PbAl2S4 in Cccm, +1% biaxial strain in the (001) plane by PBEsol => lattice constant a 5.976 Å, lattice constant b 10.39 Å, lattice constant c 10.27 Å, density 4.054 g/cm³, mean distance to the nearest neighbour 2.375 Å, shortest distance from Al to its first shell of neighbours 2.257 Å [experimental value: unstrained PbAl2S4 (tetragonal): density 4.05 g/cm³ (X-ray density)]
ordered Ba₃Si₀.₅Ge₀.₅O₅ in I-42m, no. 121 by r²SCAN => lattice constant a 7.307 Å, lattice constant c 11.46 Å, density 5.888 g/cm³, mean distance to the nearest neighbour 2.141 Å, shortest distance from Si to its first shell of neighbours 1.647 Å, longest distance from Si to its first shell of neighbours 1.647 Å